Computed values

gas-phase reaction CoCp(C2H4)2 → Co(C2H4)2 + Cp / a collision-limit estimate on CCSD(T)//PBE0-D3(BJ) (remark: not checked against measurements; a large T1 diagnostic; the program warned about an electronic state) / log10 of an upper bound on the high-pressure rate constant in s⁻¹ (200 °C): -17.4 / log10 of an upper bound on the high-pressure rate constant in s⁻¹ (300 °C): -10.8 / log10 of an upper bound on the high-pressure rate constant in s⁻¹ (400 °C): -6.2
amorphous HfO2 with 6.7 OH per 100 Å² of surface, reaction OH* + CF3COOH → O2CCF3* + H2O, 1.19 nm² cell, gas at 10 Pa / transition-state theory on r2SCAN+rVV10 (remark: this method missed its lab check on sticking probabilities; an upper limit; no saddle was found; one patch of a glass that a learned potential made; with estimated vibrations) / log10 of the reaction probability per collision (250 °C): 0.0
substitutional N_O defect at the (100) 180° domain wall of Pca2_1 HfO2, with the tetragonal pattern kept and the polar layers in register, charge -1, defect at (0.25, 0.75, 0.25) of the non-polar parent's cell, 3-fold O site, one defect per 51 Å² of wall, wall moving with oxygen staying in its cation tetrahedron / LDA on r2SCAN+rVV10 geometries (remark: not checked against measurements; the fixed cell favours places midway through a step; depends on the cell's width; uncorrected for its images' field, which can attract the wall) / barrier for the wall to step through the defect (easier direction): 0.233 eV / barrier for the wall to step through the defect (harder direction): 0.389 eV / highest overall climb for the wall to pass the defect (easier direction): 0.397 eV / highest overall climb for the wall to pass the defect (harder direction): 0.414 eV
amorphous oxide with a metal composition of In:Ga:Zn = 5:1:3, O atom (bonded to 1 In, 1 Ga and 2 Zn; 2.66 Å from the defect) at an O vacancy holding one H (charge +1; as H on metal; the missing O was bonded to 2 In, 1 Ga and 1 Zn; nearest metals Ga at 2.0 Å, In at 2.3 Å, In at 2.5 Å, Zn at 2.5 Å and In at 3.4 Å) / HSE06 on r2SCAN geometries (remark: such values missed their lab check; a learned potential made the glass) / quadrupole coupling C_Q of ¹⁷O: -2.67 MHz
pristine Ru(0001), reaction Ru(chd)(CO)3 → Ru(chd)(CO)2* + CO* (Ru(chd)(CO)3 = tricarbonyl(1,3-cyclohexadiene)ruthenium) at a full inhibitor layer of ethanol (bound by EtOH → C2H5O* + ½ H2; 5.7 per nm²), less one molecule per cell,, 1.57 nm² cell / rev-vdW-DF2//r2SCAN+rVV10 (remark: not checked against measurements; the inhibitors move aside, over an unknown barrier) / reaction energy (from the separated reactants to the adsorbed products): -2.13 eV
a-SiO2 functionalized with OH at 4.1 groups/nm², surface O atom (bonded to Si, and to C of the adsorbate; 2.1 Å below the adsorbate-free surface's top heavy atom) beside reacted acetone (inserted into a surface Si-O bond), coverage 0.69 per nm² / HSE06 ΔSCF on r2SCAN+rVV10 geometries (remark: its lab check passed, but had no case like this; one small patch, and a learned potential made the glass; the surface is metastable, as it has a lower form; other products may be lower) / core-level O 1s binding energy (from the vacuum level of the adsorbate-free surface, calibrated to one measured line): 538.10 eV / core-level O 1s binding-energy shift (relative to the substrate's own line): -0.07 eV
gas-phase reaction TaCl5(NCMe) → TaCl5 + MeCN, NCMe: acetonitrile / a collision-limit estimate on ωB97M(2)//PBE0-D3(BJ) (remark: not checked against measurements) / log10 of an upper bound on the high-pressure rate constant in s⁻¹ (200 °C): 8.8 / log10 of an upper bound on the high-pressure rate constant in s⁻¹ (300 °C): 10.4 / log10 of an upper bound on the high-pressure rate constant in s⁻¹ (400 °C): 11.5
Al2O3 on the Ga-terminated GaAs(001) surface, model's 13 Ga atoms bonded to two As and two O in the GaAs in a stack / PBEsol on HSE06 geometries (remark: atoms' shifts narrowly missed their lab check; one small model of the interface) / mean initial-state Ga 2p binding-energy shift (relative to the mean line inside the GaAs): -0.35 eV / lowest initial-state Ga 2p binding-energy shift (relative to the mean line inside the GaAs): -0.84 eV / highest initial-state Ga 2p binding-energy shift (relative to the mean line inside the GaAs): -0.05 eV
CF2 adsorbed on hydroxylated anatase TiO2(001), with 4.7 terminal OH per nm², coverage 0.78 per nm², intact / r2SCAN+rVV10 (remark: the gap nearly closes, so it's sensitive to the cell and method; the real surface's reconstruction is left out; a bond of the surface opens) / net Bader charge on the adsorbate: 1.06 e / vacuum level shift on adsorption: -0.74 eV
gas-phase dissociation 4-MeC6H4NH2 → C7H7 (SMILES Cc1cc[c]cc1) + NH2, parent molecule: 4-methylaniline / PBE0-D3(BJ)//ωB97X-D3(BJ) (remark: not checked against measurements) / bond dissociation energy at 0 K: 4.42 eV
a single Ta adatom on Ir(111) / transition-state theory on PBEsol with r2SCAN+rVV10's prefactor (remark: the same calculation in r2SCAN+rVV10 missed its lab check on barriers) / rate per path of hopping in the easiest direction (25 °C): 320 s⁻¹ / rate per path of hopping in the easiest direction (100 °C): 31000 s⁻¹ / rate per path of hopping in the easiest direction (250 °C): 5.8e+06 s⁻¹ / rate per path of hopping in the easiest direction (400 °C): 1e+08 s⁻¹
one W atom on free-standing pristine monolayer 1H-WSe2, at 2% biaxial tension / RPBE on r2SCAN+rVV10 geometries (remark: the same calculation in r2SCAN+rVV10 missed its lab check; the top is a crossing of two electronic states) / energy relative to the free atom (at the transition state for passing through): -0.42 eV